DFT results

Task: estimate the PBEsol+DMFT result for VNi3 (P6_3/mmc, no. 194) (lattice parameters set to VCu3 values).
Answer: highest long-lived on-site d-electron moment in the paramagnetic (PM) phase 0.770 μB, maximum instantaneous local moment of a d shell 2.099 μB and effective mass enhancement 1.729

Q: What does PBEsol+DMFT give for Zr2FeIr (P4/mmm, no. 123)?
A: The highest long-lived on-site d-electron moment in the paramagnetic (PM) phase is 0.893 μB, the maximum instantaneous local moment of a d shell is 1.884 μB and the effective mass enhancement is 2.079.

Q: What does PBEsol+DMFT give for Mn2Fe3Pd2 (I4mm, no. 107)?
A: The highest long-lived on-site d-electron moment in the paramagnetic (PM) phase is 3.347 μB and the maximum instantaneous local moment of a d shell is 3.557 μB.

Task: estimate the PBEsol+DMFT result for SrRh2O6 (P-31m).
Answer: highest long-lived on-site d-electron moment in the paramagnetic (PM) phase 0.291 μB, maximum instantaneous local moment of a d shell 1.503 μB and effective mass enhancement 1.217

Q: What does PBEsol+DMFT give for C4H10Br2CuN10 (P-1) (at 2 GPa)?
A: The highest long-lived on-site d-electron moment in the paramagnetic (PM) phase is 0.660 μB and the maximum instantaneous local moment of a d shell is 0.834 μB.

Q: What does PBEsol+DMFT give for Pt3NiTe8 (R-3m, no. 166) (lattice parameters set to Pt3NiSe8 values)?
A: The highest long-lived on-site d-electron moment in the paramagnetic (PM) phase is 0.077 μB, the maximum instantaneous local moment of a d shell is 0.992 μB and the effective mass enhancement is 1.038.

Task: estimate the PBEsol+DMFT result for Fe4CoIn2 (R-3m, no. 166).
Answer: highest long-lived on-site d-electron moment in the paramagnetic (PM) phase 2.162 μB and maximum instantaneous local moment of a d shell 2.519 μB

Task: estimate the PBEsol+DMFT result for nickel diselenide (R-3m, no. 166) (lattice parameters set to NiS2 values).
Answer: highest long-lived on-site d-electron moment in the paramagnetic (PM) phase 0.105 μB, maximum instantaneous local moment of a d shell 1.080 μB and effective mass enhancement 1.170

Q: What does PBEsol+DMFT give for Mn4Pd3Ni (I4/mmm, no. 139)?
A: The highest long-lived on-site d-electron moment in the paramagnetic (PM) phase is 3.847 μB and the maximum instantaneous local moment of a d shell is 3.943 μB.

Q: What does PBEsol+DMFT give for Ni12AlAgCu2 (P-1, no. 2) ((010)-plane biaxial strain: +3%)?
A: The highest long-lived on-site d-electron moment in the paramagnetic (PM) phase is 0.340 μB, the maximum instantaneous local moment of a d shell is 1.024 μB and the effective mass enhancement is 2.226.

Task: estimate the PBEsol+DMFT result for MnFe3Pt12 (Im-3m, no. 229) (remark: not the ground state).
Answer: highest long-lived on-site d-electron moment in the paramagnetic (PM) phase 3.980 μB and maximum instantaneous local moment of a d shell 4.081 μB

Task: estimate the PBEsol+DMFT result for AsRhF6 (R-3).
Answer: highest long-lived on-site d-electron moment in the paramagnetic (PM) phase 0.046 μB and maximum instantaneous local moment of a d shell 0.795 μB

Q: What does PBEsol+DMFT give for WRu2Co (R-3m) (on the lattice of WMo2Co)?
A: The highest long-lived on-site d-electron moment in the paramagnetic (PM) phase is 1.713 μB and the maximum instantaneous local moment of a d shell is 1.953 μB.

Task: estimate the PBEsol+DMFT result for Ni2GeS4 (Fd-3m, no. 227).
Answer: highest long-lived on-site d-electron moment in the paramagnetic (PM) phase 0.445 μB, maximum instantaneous local moment of a d shell 1.125 μB and effective mass enhancement 1.786

Q: What does PBEsol+DMFT give for Cr3PtAu4 (P2/m, no. 10) (uniaxial strain ε = +2.4% along [100])?
A: The highest long-lived on-site d-electron moment in the paramagnetic (PM) phase is 4.339 μB and the maximum instantaneous local moment of a d shell is 4.423 μB.

Q: What does PBEsol+DMFT give for Na2LiCoH6 (Fm-3m)?
A: The highest long-lived on-site d-electron moment in the paramagnetic (PM) phase is 0.000 μB and the maximum instantaneous local moment of a d shell is 1.175 μB.